Computed values

At the r2SCAN level, GeIrTi (Pnma, #62) shows a ρ_calc of 11.36 g/cm3, an energy above the convex hull of competing phases of -74 meV atom⁻¹, an atomisation energy per atom of 5.99 eV/atom and a N(EF) of 0.77 per eV per atom.

According to r2SCAN+rVV10, As2K2Sn (Ibam, #72) has a ρ_calc of 3.47 g/cm3, an energy above the convex hull of competing phases of 14 meV atom⁻¹ and an atomisation energy per atom of 2.82 eV/atom.

According to r2SCAN, Nb14S5 (Pnma) has a ρ_calc of 7.76 g/cm3, an energy above the convex hull of competing phases of -10 meV atom⁻¹, an atomisation energy per atom of 6.17 eV/atom and a N(EF) of 0.50 per eV per atom.

According to r2SCAN+rVV10, Sb3Sc2Y3 (P63/mcm, #193) (non-spin-polarized) has a ρ_calc of 5.93 g/cm3, an atomisation energy per atom of 4.81 eV/atom and a N(EF) of 0.92 per eV per atom.

According to r2SCAN+rVV10, Ag16Hg7S24Se8Sn8Ti (Cm, #8) has a ρ_calc of 5.75 g/cm3, an energy above the convex hull of competing phases of 59 meV atom⁻¹, an atomisation energy per atom of 3.19 eV/atom and a N(EF) of 0.08 per eV per atom.

At the r2SCAN level, Ca2FeMoO6 (P21/c) shows a ρ_calc of 4.76 g/cm3, an energy above the convex hull of competing phases of 11 meV atom⁻¹, an atomisation energy per atom of 5.73 eV/atom and a N(EF) of 0.21 per eV per atom.

According to r2SCAN+U+rVV10, Fe9O10 (P-1, #2) has a ρ_calc of 5.60 g/cm3 and an energy above the convex hull of competing phases of 35 meV atom⁻¹.

At the r2SCAN level, Cu2Cr3TaS8 (R-3m) shows a ρ_calc of 4.86 g/cm3, an energy above the convex hull of competing phases of -29 meV atom⁻¹ and an atomisation energy per atom of 4.51 eV/atom.

At the r2SCAN+rVV10 level, AlGa2Te3 (C2/m, #12) shows a ρ_calc of 4.92 g/cm3, an energy above the convex hull of competing phases of 0 meV atom⁻¹ and an atomisation energy per atom of 3.32 eV/atom.

At the r2SCAN level, Sb3Zr5 (P63/mcm, #193) shows a ρ_calc of 7.54 g/cm3, an energy above the convex hull of competing phases of 21 meV atom⁻¹, an atomisation energy per atom of 5.27 eV/atom and a N(EF) of 0.69 per eV per atom.

At the r2SCAN+rVV10 level, pyrochlore Ca2O7Sb2 shows a ρ_calc of 5.27 g/cm3, an energy above the convex hull of competing phases of 25 meV atom⁻¹ and an atomisation energy per atom of 5.12 eV/atom.

According to r2SCAN+U, Li4Mn3O10Ti2 (P-1, #2) has a ρ_calc of 3.88 g/cm3 and an energy above the convex hull of competing phases of 86 meV atom⁻¹.